Simulation summary

PBEsol on HSE06 geometries run on 2H-AlN, complex formed by Al-site Zn and Al-site Y, charge 0, spin 1/2, about Cs symmetry, nucleus: Al with 4 N at 1.85 to 1.91 Å, 3.38 Å from the atom with the most spin, mean of 2 alike (remark: the isotropic part lacks core polarization) finished: ²⁷Al Fermi contact coupling A_iso = -4.20 MHz, ²⁷Al dipolar hyperfine coupling b (A∥ = a_iso + 2b) = 0.22 MHz